Calculated properties

r²SCAN gives La₃Au₄In₄ [Immm, #71] a mean Bader basin volume (La) of 23.4 Å³, a mean Bader basin volume (Au) of 28.6 Å³ and a mean Bader basin volume (In) of 21.8 Å³.